Computed values

compound	symmetry	case	experiment	theory	remark	result
Nb3W2Mo	P2/m	+2.25% uniaxial strain along [001]	-	r2SCAN meta-GGA	-	a 2.768 Å; b-axis length 4.531 Å; lattice parameter c 8.071 Å; crystal density 12.18 g/cc; mean nearest-neighbour distance 2.752 Å; shortest W nearest-neighbour distance 2.723 Å
CuO	P42/mmc	-	CuO (C2/c): density 6.45 g/cm³ (298 K)	r2SCAN meta-GGA	-	a 2.895 Å; lattice parameter c 5.122 Å; crystal density 6.153 g/cc; mean nearest-neighbour distance 1.933 Å; shortest O nearest-neighbour distance 1.933 Å; distance from oxygen to the furthest atom in its first coordination sphere 1.933 Å
sperrylite (PtAs2)	-	-	a = 5.94 Å (sperrylite, pyrite type, X-ray diffraction), density 10.5 g/cm³ (sperrylite)	DFT (PBEsol)	-	a 5.983 Å; crystal density 10.70 g/cc; mean nearest-neighbour distance 2.450 Å; avg. distance from Pt to its 6 NNs 2.496 Å
BaPdCuGa	R3m	-	-	r2SCAN meta-GGA	-	a 4.389 Å; lattice parameter c 16.79 Å; crystal density 6.704 g/cc; mean nearest-neighbour distance 2.703 Å; shortest Pd nearest-neighbour distance 2.554 Å; distance from palladium to the furthest atom in its first coordination sphere 2.639 Å
Ga2AsSb	P-4m2	(001)-plane biaxial strain: +0.75%	-	r2SCAN meta-GGA	-	a 4.211 Å; lattice parameter c 11.70 Å; crystal density 5.381 g/cc; mean nearest-neighbour distance 2.549 Å; shortest Ga nearest-neighbour distance 2.504 Å; distance from gallium to the furthest atom in its first coordination sphere 2.625 Å
HfTi3Si2C6	P3m1	(0001)-plane biaxial strain: -1.5%	-	r2SCAN meta-GGA	-	a 3.237 Å; lattice parameter c 16.36 Å; crystal density 5.038 g/cc; mean nearest-neighbour distance 1.964 Å; shortest Hf nearest-neighbour distance 2.078 Å; distance from hafnium to the furthest atom in its first coordination sphere 2.206 Å
VMnGa	I4mm	-1.5% uniaxial deformation along [001]	-	r2SCAN meta-GGA	-	a 2.980 Å; lattice parameter c 8.392 Å; crystal density 7.825 g/cc; mean nearest-neighbour distance 2.460 Å; shortest Ga nearest-neighbour distance 2.575 Å; distance from gallium to the furthest atom in its first coordination sphere 2.980 Å
NaLi3Be2S4	Cm	under 2 GPa pressure	-	HSE06 hybrid DFT	-	a 11.59 Å; b-axis length 5.242 Å; lattice parameter c 5.679 Å; crystal density 2.098 g/cc; mean nearest-neighbour distance 2.259 Å; shortest S nearest-neighbour distance 2.081 Å
CdZnSSe	P3m1	-	-	r2SCAN meta-GGA	-	a 4.073 Å; lattice parameter c 20.09 Å; crystal density 4.985 g/cc; mean nearest-neighbour distance 2.441 Å
InPO4	I-4	-	InPO4 (Cmcm): density 4.9 g/cm³	HSE06 hybrid DFT	-	a 5.282 Å; lattice parameter c 7.785 Å; crystal density 3.208 g/cc; mean nearest-neighbour distance 1.612 Å
MgHgS2	R-3m	(0001)-plane biaxial strain: -0.5%	-	r2SCAN meta-GGA	-	a 3.923 Å; lattice parameter c 21.54 Å; crystal density 5.015 g/cc; mean nearest-neighbour distance 2.385 Å; shortest Mg nearest-neighbour distance 2.600 Å; distance from magnesium to the furthest atom in its first coordination sphere 2.600 Å
GeSb2Te4	R3m	+2% uniaxial strain along [11-20]	unstrained GeSb2Te4 (stable, layered, R-3m): density 6.467 g/cm³ (calculated from lattice parameters)	rVV10	-	a 4.325 Å; lattice parameter c 42.94 Å; crystal density 5.848 g/cc; mean nearest-neighbour distance 3.017 Å; shortest Te nearest-neighbour distance 2.868 Å; distance from tellurium to the furthest atom in its first coordination sphere 3.369 Å
ZrPdZnIn	Imm2	-	-	r2SCAN meta-GGA	-	a 4.642 Å; b-axis length 4.643 Å; lattice parameter c 6.592 Å; crystal density 8.833 g/cc; mean nearest-neighbour distance 2.846 Å; avg. distance from Pd to its 8 NNs 2.847 Å
MgTi2Rh3	P4/mmm	-	-	r2SCAN meta-GGA	-	a 3.106 Å; lattice parameter c 9.212 Å; crystal density 8.011 g/cc; mean nearest-neighbour distance 2.639 Å
CaClBr	P21/m	-	-	r2SCAN meta-GGA	-	a 5.693 Å; b-axis length 4.337 Å; lattice parameter c 7.283 Å; crystal density 3.024 g/cc; mean nearest-neighbour distance 2.839 Å; avg. distance from Ca to its 7 NNs 2.920 Å
In3AlAs2Sb2	Cmm2	+0.5% uniaxial deformation along [010]	-	HSE06 hybrid DFT	-	a 8.773 Å; b-axis length 8.865 Å; lattice parameter c 6.212 Å; crystal density 5.257 g/cc; mean nearest-neighbour distance 2.616 Å; shortest As nearest-neighbour distance 2.518 Å
In2Ga2N3Sb	R3m	under 16 GPa pressure	-	r2SCAN meta-GGA	doubtful: the cell may not be fully relaxed	a 3.240 Å; lattice parameter c 39.97 Å
SrZnCdF6	P312	(0001)-plane biaxial strain: +2%	-	r2SCAN meta-GGA	-	a 5.673 Å; lattice parameter c 4.988 Å; crystal density 4.531 g/cc; mean nearest-neighbour distance 2.113 Å; shortest F nearest-neighbour distance 2.047 Å; distance from fluorine to the furthest atom in its first coordination sphere 2.450 Å
Li2InI3	P-4m2	under 4 GPa pressure	-	r2SCAN meta-GGA	-	a 4.112 Å; lattice parameter c 10.41 Å; crystal density 4.807 g/cc; mean nearest-neighbour distance 2.765 Å; average distance from the In site to its 8 nearest neighbors 3.504 Å
Sr2Pd	I4/mmm	-	-	r2SCAN meta-GGA	-	a 3.808 Å; lattice parameter c 14.37 Å; crystal density 4.488 g/cc; mean nearest-neighbour distance 3.227 Å
chalcopyrite CuInSe2	-	+0.8% uniaxial deformation along [110]	unstrained CuInSe2 (chalcopyrite, I-42d): a = 5.773, c = 11.55 Å (300 K), density 5.77 g/cm³	r2SCAN meta-GGA	-	a 5.827 Å; lattice parameter c 11.61 Å; crystal density 5.667 g/cc; mean nearest-neighbour distance 2.473 Å; shortest Cu nearest-neighbour distance 2.424 Å; distance from copper to the furthest atom in its first coordination sphere 2.426 Å
GeSi11C2	R3m	-0.8% uniaxial deformation along [0001]	-	r2SCAN meta-GGA	-	a 3.658 Å; lattice parameter c 62.93 Å; crystal density 2.770 g/cc; mean nearest-neighbour distance 2.164 Å; shortest Ge nearest-neighbour distance 2.298 Å; distance from germanium to the furthest atom in its first coordination sphere 2.360 Å
Ga3B2As5	R3m	-	-	r2SCAN meta-GGA	-	a 3.764 Å; lattice parameter c 46.57 Å; crystal density 5.278 g/cc; mean nearest-neighbour distance 2.237 Å
VCrPt4	Pmmm	-1.5% uniaxial deformation along [010]	-	r2SCAN meta-GGA	doubtful	a 2.781 Å; b-axis length 3.713 Å; lattice parameter c 8.468 Å; crystal density 16.78 g/cc; mean nearest-neighbour distance 2.685 Å; shortest Pt nearest-neighbour distance 2.680 Å